Calculated properties

According to SevenNet-l3i5 (machine-learned potential), BiRbF₄ (R3̄m) has a formation energy of -2.6 eV/atom.
At the rev-vdW-DF2 level, γ-CuTi-type AgZr (remark: doubtful: it includes the strain energy of another functional's geometry) shows a formation energy of -0.1 eV/atom.
According to GGA-PBE, CuIn (R-3m) has a formation energy of 0.2 eV/atom.
According to PET-OMat-S (machine-learned potential), Ge₂HfN₄ (Pm) has a formation energy of -0.5 eV/atom.
At the LAK level, HfNb3O8 (C2/m) (remark: doubtful: it includes the strain energy of another functional's geometry) shows a formation energy of -3.1 eV/atom.
According to PET-OMAD-S (machine-learned potential), CdNa₆Br₈ (Fm3̄m) has a formation energy of -1.5 eV/atom.
According to PBE+D3, Al₂GaN₃ (Cm) (ordered, space group Cm, 50% unlike pairs) (remark: doubtful: it includes the strain energy of another functional's geometry) has a formation energy of -1.1 eV/atom.
According to PET-OMat-S (machine-learned potential), VGe₃ (Pm3̄n) has a formation energy of 0.2 eV/atom.
According to GGA-PBE, Li4CaCdSn2 (R-3m) has a formation energy of -0.4 eV/atom.
At the MACE-MPA-0 (machine-learned potential) level, ordered Mg₀.₅Zn₀.₅Te (Cm) shows a formation energy of -0.7 eV/atom.
At the GGA-PBEsol level, In₄CuAu (I422) shows a formation energy of -0.1 eV/atom.
At the PBE+U level, CoRb₂CsF₆ (P1̄) shows a formation energy of -2.7 eV/atom.
According to PET-OMAD-S (machine-learned potential), SnCdCs₂Cl₆ (P4/mmm) has a formation energy of -1.5 eV/atom.
At the PBE+D3(BJ) level, ZrWS₂Se₂ (Pm) shows a formation energy of -0.9 eV/atom.
According to r²SCAN, TaScO₄ (I4̄m2) has a formation energy of -3.5 eV/atom.
At the GGA-PBEsol level, GaB₃N₂As₂ (R3m) shows a formation energy of -0.1 eV/atom.